First-principles data

r²SCAN+rVV10 run on tetragonal Zr3Ge (110) grown on cubic MgPd (110) finished: work of separation W_sep = 2.98 J m⁻², shortest interatomic distance across the interface = 2.65 angstrom, Φ(Zr3Ge) − Φ(MgPd) = -0.440 eV
r²SCAN+rVV10 with HSE06 band edges run on P41212 SiO2(001) on Pnma NdBO3(101) (remark: 4f levels left out) finished: valence-band edge of SiO2 above that of NdBO3 = -0.234 eV, conduction-band edge of SiO2 above that of NdBO3 = 0.899 eV
HSE06 + SOC run on Si1−xGex (x = 0.46875)/Si1−xGex (x = 0.65625) heterojunction (substrate: Ge(001)) finished: conduction-band edge of Si0.34375Ge0.65625 above that of Si0.53125Ge0.46875 = 0.193 eV, valence-band edge of Si0.53125Ge0.46875 above that of Si0.34375Ge0.65625 = -0.102 eV, calculated E_g(Si0.53125Ge0.46875) = 0.646 eV, calculated E_g(Si0.34375Ge0.65625) = 0.737 eV
r²SCAN+rVV10 run on cubic InAs (110) grown on zircon-type HfSiO4 (100) finished: work of separation W_sep = 0.817 J m⁻², shortest interatomic distance across the interface = 2.28 angstrom, interface dipole Δ = -0.0850 eV
r²SCAN+rVV10 with HSE06 band edges run on cubic SrTiO3 (100) deposited on cubic Ba2MgWO6 (100) finished: valence-band edge of SrTiO3 above that of Ba2MgWO6 = 0.505 eV, conduction-band edge of SrTiO3 above that of Ba2MgWO6 = -0.449 eV
r²SCAN+rVV10 with HSE06 band edges run on P-3m1 PtTe2(0001) on P63mc GaN(10-10) (remark: this method failed a lab check: a barrier's change between two metals on one substrate) finished: n-SBH = 1.60 eV, p-SBH = 1.60 eV
r²SCAN+rVV10 with HSE06 band edges run on P-3m1 HfSe2(0001) on Pnma MoO3(100) finished: valence-band edge of HfSe2 above that of MoO3 = 3.03 eV, conduction-band edge of HfSe2 above that of MoO3 = 0.825 eV
r²SCAN+rVV10 run on cubic V3Sb (111) grown on trigonal HfS2 (0001) finished: shortest interatomic distance across the interface = 2.29 angstrom, interface dipole Δ = -1.40 eV
r²SCAN+rVV10 run on Pm-3m YPd3(110) on Im-3m Fe(110) finished: work of separation W_sep = 4.14 J m⁻², shortest interatomic distance across the interface = 2.51 angstrom, Φ(YPd3) − Φ(Fe) = -0.572 eV
r²SCAN run on Fe-Ir compound Fe5Ir3 (Cmmm, no. 65) finished: largest local moment = 3.28 μ_B, spontaneous magnetization = 2.04 T, modulus of the electron spin polarization P(E_F) = 37 %, energy advantage of parallel spin alignment over the best alternative arrangement = 115 meV per magnetic atom
r²SCAN+rVV10 run on face-centered cubic Al (110) grown on cubic FeCo (110) finished: work of separation W_sep = 3.66 J m⁻², shortest interatomic distance across the interface = 2.40 angstrom, Φ(Al) − Φ(FeCo) = -0.776 eV
r²SCAN run on Tm on SiGe(001) finished: interface energy E_int = -2.78 J m⁻²